First-principles data

Formula & Symmetry & Case & Theory & Result \\
\hline
SrZrF6 & Cmme & gap: HSE06, wavelength: 589, thickness: 500 & r2SCAN with independent particles and HSE06's gap, where absorption reaches 1 per μm & E(α = 1 μm⁻¹) 8.89 eV \\
ScCo2Sn3 & P-4m2 & - & DFT (r2SCAN) & calculated density 7.49 g/cm3; formation energy with respect to competing phases 84 meV per atom; cohesive energy per atom 4.04 eV per atom; N(E_F) 0.73 per eV per atom \\
indium niobium oxide InNbO₃ & R3m & - & hybrid DFT (HSE06) & computed electronic band gap 1.3 eV \\
IrSBr₅ & P1̄ & - & an optimally tuned hybrid (PBE-based) & optimally tuned short-range exact-exchange fraction 41.3 %; mean-square spread of the Wannier orbital chosen for optimal tuning 1.70 Å² \\
CsBaAsS₄ & P2₁/m & - & DFT (PBE) & net magnetic moment μ 0.0 μB/atom \\
Gd6CoTe2 & P-62m & - & DFT (PBE) & average volume per atom 27 A^3/atom \\
VPtSi & Pnma & no spin & DFT (r2SCAN) & bulk elastic modulus 215 GPa \\
strontium iron oxide Sr₃FeO₅ & Immm & - & r2SCAN+U+rVV10 & highest magnetic moment on any atom 3.46 μB; magnetic polarization J 0.37 T; magnitude of the spin polarization at the Fermi level 100 %; min(E_non-FM) − E_FM 5 meV per magnetic atom \\